Computed values

calcium titanium antimonide CaTiSb2 (space group #160); GGA-PBEsol (remark: without LO-TO splitting); top optical phonon 229 cm⁻¹
NaSbSe2 (space group R-3m); HSE; volume 26 Å³ per atom
iron cobalt tin silicide FeCoSn2Si2 (space group #5); PET-OMat-S (machine-learned potential); elastic Debye temperature 395.7 K
cobalt iron boride CoFeB2 (space group #38); rMS-RPBEl (remark: doubtful); volume 8 Å³ per atom
niobium tungsten aluminum nitride NbW2AlN4 (space group #156); HSE; volume 12 Å³ per atom
intermetallic SrLaPd6Au4 (space group #71); WC; density of states within about 0.4 eV of the Fermi level 0.465 states/eV per atom
ZrIr2Zn (space group Fm-3m), on the lattice of ZrCu2Zn; rSCAN; density of states within about 0.2 eV of the Fermi level 0.091 states/eV per atom
rubidium tantalum oxide RbTaO3 (space group #148); MACE-MPA-0 (machine-learned potential); shear modulus (Hill average) 30.11 GPa; Young's modulus (Hill average) 77.64 GPa; elastic constant C11 177.1 GPa; elastic constant C12 90.00 GPa; elastic constant C13 20.95 GPa; elastic constant C33 56.35 GPa